AlRu (No. 221), freestanding 1.05-nm-thick (110)-oriented thin film, 5-monolayer film, J ∥ [001], 300 K / PBEsol on rescaled r2SCAN geometries (remark: not checked against measurements; functionals differ widely on its moments) / ballistic conductance per width: 15.9 G₀/nm / ballistic conductance per cross-sectional area: 1.17 ×10¹⁵ S/m² / ratio to the bulk's ballistic conductance per area: 0.915 / ratio to the bulk's conductivity (at the same constant relaxation time): 0.671
gaseous Sn(NH2)2, name: diamidotin / binary-encounter-Bethe (BEB) theory on Hartree-Fock orbitals with an ωB97M-V threshold (remark: not checked against measurements) / total electron-impact ionization cross section at 70 eV: 9.39 Å² / total electron-impact ionization cross section at 100 eV: 8.93 Å² / total electron-impact ionization cross section at 200 eV: 6.88 Å² / total electron-impact ionization cross section at 500 eV: 3.96 Å² / total electron-impact ionization cross section at 1000 eV: 2.38 Å²
a-SiO$_{2}$ (4.1 OH/nm²), MoO2Cl2 adsorbed on a full inhibitor layer of 1,2,4-triazole (bound by triazole + OH* → C2H2N3* + H2O; 3.4 per nm²), less one molecule per cell,, A = 1.45 nm² per cell / transition-state theory on r2SCAN+rVV10 (remark: not checked against measurements; one patch of a glass that a learned potential made; the slab has a lower form; with estimated vibrations) / Arrhenius activation energy of molecular desorption (400 °C): 1.08 eV / log10 of the prefactor of molecular desorption in s⁻¹ (400 °C): 17.5 / log10 of the rate constant of molecular desorption in s⁻¹ (250 °C): 7.1 / log10 of the rate constant of molecular desorption in s⁻¹ (400 °C): 9.4 / log10 of the rate constant of molecular desorption in s⁻¹ (550 °C): 10.9
gas-phase dissociative ionization e⁻ + MoCpBr2 → MoCpBr⁺ + Br + 2 e⁻ / B2GP-PLYP-D3(BJ)//ωB97X-D3(BJ) (remark: not checked against measurements) / thermochemical threshold energy at 0 K: 9.84 eV
amorphous oxide with a metal composition of In:Ga:Zn = 5:1:3, O atom (bonded to 3 In and 1 Zn; 3.62 Å from the defect) at interstitial H (charge +1; as a hydroxyl; nearest metals Zn at 2.4 Å, In at 2.7 Å, In at 2.9 Å, In at 2.9 Å and In at 2.9 Å) / LAK on r2SCAN geometries (remark: such values missed their lab check; a learned potential made the glass; includes a lasting rearrangement of the glass) / quadrupole coupling C_Q of ¹⁷O: 2.60 MHz
HI adsorbed on Mo(110) / optB88-vdW//rev-vdW-DF2 (remark: the same calculation in rev-vdW-DF2 missed its lab check; some starts fell apart, so it may be short-lived) / adsorption energy (negative if bound): -0.89 eV
bare (0001) β-Si$_{3}$N$_{4}$, Br atom (bonded to H, and to Si of the surface) of intact adsorbed HBr, adsorbate coverage of 0.67 per nm² / HSE06 ΔSCF on r2SCAN+rVV10 geometries (remark: its lab check passed, but had no case like this; the surface is metastable, as it has a lower form; at best metastable, as a reacted form is lower) / core-level Br 3d5/2 binding energy (from the vacuum level of the adsorbate-free surface, calibrated to one measured line): 77.50 eV
clean NiSi(010) surface (indexed in Pnma with b as the shortest axis), S atom (in CH3S; bonded to C, and to 2 Si of the surface) of reacted MeSH (split into CH3S (on Si) and H (on Si)), adsorbate coverage of 0.89 per nm² / r2SCAN on r2SCAN+rVV10 geometries (remark: the thin slab distorts; the surface is metastable, as it has a lower form; other products may be lower) / Bader charge of S (ground state): -0.71 e / Bader charge of S (with the core hole, counting its charge): -0.50 e / adsorbate's gain of Bader electrons with the core hole (which overstates the charge transfer): 0.57
gaseous IrI(CO)3, name: tricarbonyliodoiridium / binary-encounter-Bethe (BEB) theory on Hartree-Fock orbitals with an ωB97M-V threshold (remark: not checked against measurements; Hartree-Fock's electronic state may differ from DFT's) / peak total electron-impact ionization cross section: 17.6 Å² / electron energy at the peak of the ionization cross section: 77 eV
gas-phase reaction Zr(NiPr2)4 → Zr(NHiPr)(NiPr2)3 + propene / PBE0-D3(BJ) (remark: not checked against measurements) / reaction enthalpy at 298 K: 36.3 kJ/mol / reaction entropy at 298 K and 1 bar: 213 J/(mol K)
HBr-treated amorphous InGaZnO$_{4}$ (bare before treatment, 1.7 HBr/nm² adsorbed), removal of one surface atom as ZnBr2(g), surface area of 1.16 nm² per cell / rev-vdW-DF2//r2SCAN+rVV10 (remark: not checked against measurements; a rebuilt layer, which a real surface needn't reach; an upper bound; one patch of a glass that a learned potential made) / removal energy (at the easiest site found, with any ligands taken from the surface): 2.97 eV
diamond-cubic Ge (Fd-3m), interstitial vanadium (V, which isn't a vacancy), in the lowest form on its migration path / HSE06 (remark: the same calculation in r2SCAN missed its lab check) / relaxation volume (charge +2, Fermi level at the valence band top): 14.3 Å³ / relaxation volume (charge +2, Fermi level at the conduction band bottom): 30.5 Å³